{"compound": "spinel CdGa2O4", "space_group": "Fd-3m", "system": "(100) surface", "method": "r²SCAN", "ionization energy [eV]": 6.0}
{"compound": "(0001)-oriented ErGeSe3 surface", "space_group": "R-3", "method": "r2SCAN+rVV10", "remark": "4f levels left out", "ionization energy [eV]": 6.5}
{"compound": "K3AuO2", "space_group": "Ibam", "system": "(112) surface", "method": "r²SCAN", "ionization energy [eV]": 2.3}
{"compound": "MgZnAlO2(BO3)", "space_group": "Pbam", "system": "(001) surface", "method": "r²SCAN", "ionization energy [eV]": 6.1}
{"compound": "(100)-oriented HfNb2O6 surface", "space_group": "P42/mnm", "method": "r²SCAN", "ionization energy [eV]": 4.8}
{"compound": "CuNiF6", "space_group": "R-3", "system": "(01-12) surface", "method": "r2SCAN+U+rVV10", "ionization energy [eV]": 9.8}
{"compound": "(116)-oriented BaSr2AgCdS3F3 surface", "space_group": "P-4m2", "method": "r²SCAN", "ionization energy [eV]": 4.3}
{"compound": "(112)-oriented SrCN2 surface", "space_group": "I4/mcm", "method": "r²SCAN", "ionization energy [eV]": 4.2}
{"compound": "(100)-oriented LiAl2TaW2N6 surface", "space_group": "C2221", "method": "r²SCAN", "ionization energy [eV]": 4.0}
{"compound": "(20-1)-oriented monoclinic Sc2O3 surface", "method": "r²SCAN", "ionization energy [eV]": 7.2}
{"compound": "(10-1)-oriented ZnTiV2O8 surface", "space_group": "C2/m", "method": "r²SCAN", "ionization energy [eV]": 8.1}
{"compound": "W2Mo3O15", "space_group": "P21", "system": "(001) surface", "method": "r2SCAN+U+rVV10", "ionization energy [eV]": 8.1}
{"compound": "Zn3BeTe4", "space_group": "Pmn21", "system": "(210) surface", "method": "r2SCAN+rVV10", "ionization energy [eV]": 5.4}
{"compound": "(100)-oriented Ag3TaTe4 surface", "space_group": "P-43m", "method": "r²SCAN", "ionization energy [eV]": 4.5}
{"compound": "(0001)-oriented ScMo(PO4)3 surface", "space_group": "R-3", "method": "r²SCAN", "ionization energy [eV]": 8.1}
{"compound": "SrCaPrSbO6", "space_group": "P-1", "system": "(-112) surface", "method": "r²SCAN", "remark": "4f levels left out", "ionization energy [eV]": 5.5}
{"compound": "(100)-oriented RhSbSe surface", "space_group": "P213", "method": "r2SCAN+rVV10", "ionization energy [eV]": 5.1}
{"compound": "LiZr2N3", "space_group": "P-3m1", "system": "(0001) surface", "method": "r²SCAN", "ionization energy [eV]": 3.5}
{"compound": "(100)-oriented CsNO3 surface", "space_group": "Pmmn", "method": "r2SCAN+rVV10", "ionization energy [eV]": 5.5}
{"compound": "(100)-oriented MgRe2N4 surface", "space_group": "Pbcn", "method": "r²SCAN", "ionization energy [eV]": 2.4}
{"compound": "(001)-oriented KAgSnTe2 surface", "space_group": "Pnma", "method": "r2SCAN+rVV10", "ionization energy [eV]": 3.9}
{"compound": "(101)-oriented Na3AuO3 surface", "space_group": "P42/mnm", "method": "r²SCAN", "ionization energy [eV]": 3.6}
{"compound": "(110)-oriented Cu2PoO4 surface", "space_group": "I41/a", "method": "r2SCAN+U+rVV10", "ionization energy [eV]": 5.4}
{"compound": "(010)-oriented Li2FeAlO4 surface", "space_group": "Pc", "method": "r2SCAN+U", "ionization energy [eV]": 5.7}
{"compound": "(0001)-oriented AgPt2IrSe6 surface", "space_group": "P-31m", "method": "r2SCAN+rVV10", "ionization energy [eV]": 4.7}
{"compound": "(010)-oriented FeNbO4 surface", "space_group": "Cc", "method": "r²SCAN", "ionization energy [eV]": 7.2}
{"compound": "Zn3Ga2N4", "space_group": "P63/mmc", "system": "(0001) surface", "method": "r²SCAN", "ionization energy [eV]": 4.5}
{"compound": "(010)-oriented SbAsO3 surface", "space_group": "P21/c", "method": "r2SCAN+rVV10", "ionization energy [eV]": 5.7}
{"compound": "(0001)-oriented SrY4Si3O13 surface", "space_group": "P-3", "method": "r²SCAN", "ionization energy [eV]": 5.3}
{"compound": "(100)-oriented Lu2SiO5 surface", "space_group": "P21/c", "method": "r²SCAN", "ionization energy [eV]": 6.1}
{"compound": "(021)-oriented Mg3MnO4 surface", "space_group": "Cmmm", "method": "r2SCAN+U", "ionization energy [eV]": 3.8}
{"compound": "CsTiReN4", "space_group": "R-3m", "system": "(0001) surface", "method": "r2SCAN+rVV10", "ionization energy [eV]": 3.4}